Calculated properties

formula  symmetry  case  theory  remark  result
wurtzite ZnO  P63mc  Cu on Zn's site next to N on O's site, charge +3, spin 1/2, about Cs symmetry, nucleus: Cu with 2 O at 1.81 Å and 1 N at 1.88 Å, part of the defect, 1.88 Å from the atom with the most spin  r2SCAN on HSE06 geometries  not checked against measurements; may be spin-contaminated  ⁶³Cu quadrupole coupling constant CQ -72.5 MHz
bare Cu(111)  -  adsorbed product of the step MoF6 → MoF5* + F*, coverage 1.14 per nm²  r2SCAN on r2SCAN+rVV10 geometries  may be in another magnetic state; the product may have lower forms  work function with the adsorbate present 5.66 eV
the reaction MoCl4* → MoCl3* + Cl* on Si-terminated Mo3Si(110) precovered with 14.8 H per nm²  -  1.35 nm² cell  rev-vdW-DF2  this method missed its lab check on clean surfaces' barriers; the saddle has no imaginary mode on a rigid slab; the layer rearranges into a higher form than its reference, and a lower one may exist  transition-state energy relative to the gas-phase reactant -2.50 eV; ΔEa,app (covered − clean), with gas-phase reference states 0.65 eV
gas-phase silylation NbH3Cp2 + Si2H6 → NbH2(SiH3)Cp2 + SiH4  -  -  ωB97X-D3(BJ)  -  d(Nb–Si) of the new bond in the first product 2.55 Å; Mayer bond order of the first product's new niobium–silicon bond 0.87; q_Hirshfeld(Nb) in product 1 0.39 e; r_Si–H (new bond in product 2) 1.48 Å; Mayer bond order between the newly bonded Si and H atoms in the second product 0.96; Hirshfeld partial charge q(Si) in the second product 0.29 e
a single W adatom at a close-packed step of Ta(110)  -  -  transition-state theory on r2SCAN+rVV10 with PBEsol's prefactor  this method missed its lab check on barriers; the slab's magnetism may be an artefact  periphery-diffusion hopping rate per path along the foot of the step at 25 °C 3.3 s⁻¹; periphery-diffusion hopping rate per path along the foot of the step at 100 °C 750 s⁻¹; periphery-diffusion hopping rate per path along the foot of the step at 250 °C 360000 s⁻¹; periphery-diffusion hopping rate per path along the foot of the step at 400 °C 1.1e+07 s⁻¹
GaAs(100)-(2×2) surface whose top layer is As dimers, each with one H  -  etch step *Ga + *AsH + HF(g) + NH3(g) → *Ga-F + *AsH-H + NH3(g) (HF splitting its H-F bond over Ga and AsH, with NH3 as the proton's relay), lateral cell area of 1.28 nm²  HSE06-D3(BJ)//r2SCAN+rVV10  not checked against measurements; a higher saddle may lie on the way; a lower path may exist; the saddle covers only a later part of the step; the saddle covers only part of the step  transition-state energy relative to the adsorbed products 0.26 eV
4H-silicon carbide  -  vanadium replacing silicon, 4H polytype, charge -1, spin 1, on the quasi-cubic site of Si, about C3v symmetry, nucleus: V with 4 C at 2.02 to 2.06 Å, part of the defect and with the most spin  DD-PBE0 on HSE06 geometries  -  spin-up minus spin-down electron count in the atom's Voronoi cell 1.832 electrons
magnesium aluminate spinel  -  Sb_Al defect  DFT-HSE06  a charge may not be stable; the host's gap may be too narrow  (-2/-3) triple acceptor level above the valence band 6.76 eV; (-2/-3) triple acceptor level below the conduction band 0.42 eV; (-3/-4) transition level above the valence band 6.87 eV; (-3/-4) transition level below the conduction band 0.31 eV